With rev-vdW-DF2, we obtain for a layer of atomic H on the stepped Ir(211) surface (15.1 H atoms/nm²) (remark: this method missed its lab check on pure metals) a Ē_ads per H atom (½ H2(g) reference, negative = exothermic) of -0.58 eV.